First-principles data

Task: estimate the r²SCAN result for a neutral native Y interstitial (Y_{i}) in Y2TeSe (P63/mmc, No. 194) (32-atom cell).
Answer: density of states within about 0.4 eV of the Fermi energy 0.502 states/eV per atom

Task: estimate the PBEsol result for a neutral Nb-on-Co antisite (Nb_{Co}) (next to 4 Co, 2 Cr and 6 Nb) in NbCrCo (Amm2, No. 38) (36-atom cell).
Answer: density of states within about 0.4 eV of the Fermi energy 1.194 states/eV per atom

Q: What does HSE06 give for Nb3Cu2 (I4/mmm)?
A: The density of states within about 0.4 eV of the Fermi energy is 0.408 states/eV per atom.

Q: What does N12 give for MgY3Rh8 (Cm, No. 8)?
A: The density of states within about 0.4 eV of the Fermi energy is 0.824 states/eV per atom.

Task: estimate the vdW-DF-cx result for Ti3Sn (Pmmn).
Answer: density of states within about 0.4 eV of the Fermi energy 1.140 states/eV per atom

Task: estimate the PBEsol result for YAg4Al8 (C2/m, No. 12).
Answer: density of states within about 0.4 eV of the Fermi energy 0.301 states/eV per atom

Q: What does HSE06 give for a N substitutional on C (N_{C}) (site 7 of 8) in TaSi7C8 (R3m, No. 160) (12.5% N)?
A: The density of states within about 0.4 eV of the Fermi energy is 0.085 states/eV per atom.

Task: estimate the r²SCAN result for a Pb substitutional on W (Pb_{W}) in D019 WCo3 (P63/mmc, No. 194) (1 in 6).
Answer: density of states within about 0.4 eV of the Fermi energy 0.725 states/eV per atom, spin polarization near the Fermi level -23.51 %, net spin magnetisation per cell 9.346 μ_B and maximum spin magnetic moment on a single atom 0.756 μ_B

Task: estimate the r²SCAN result for Mo substituting for Ta in Hf2TaAu (P4/mmm) (1 in 8).
Answer: density of states within about 0.4 eV of the Fermi energy 0.886 states/eV per atom

Task: estimate the PBEsol result for Ti2NbZn (P4/mmm, No. 123).
Answer: density of states within about 0.4 eV of the Fermi energy 1.020 states/eV per atom

Task: estimate the GAM result for an As substitutional on Ge (As_{Ge}) (site 2 of 3) in Nb2W2Ge3Si5 (Pmm2, No. 25) (1 in 6).
Answer: density of states within about 0.4 eV of the Fermi energy 0.265 states/eV per atom

Q: What does rVV10 give for MnCo2Al (Fm-3m, No. 225)?
A: The density of states within about 0.4 eV of the Fermi energy is 0.649 states/eV per atom, the spin polarization near the Fermi level is 74.51 % and the maximum spin magnetic moment on a single atom is 2.513 μ_B.